Calculated properties

With HSE06, we obtain for intermetallic IrCu2Al [I4/mmm] (same cell size and shape as NiCu2Al) a calculated band gap of 0.00 eV. With HSE06, we obtain for AgTaO3 [C2/m] (-0.8% biaxial strain in the (010) plane) a calculated band gap of 3.31 eV.